[r²SCAN+rVV10] Ga2O3 (amorphous), reaction Ga-O + H2O → Ga-OH + H-O of one molecule with one Ga-O bond, at one 1.89 Å bond picked for a low transition state, with the attacked Ga bonded to 5 O, and the leaving O to 3 Ga at angles of 103° and 118° to the bond, before the molecule comes (remark: a learned potential made the glass): Bader effective charge of the Ga being attacked = 1.95 e, atoms-in-molecules (AIM) net charge of the leaving oxygen = -1.25 e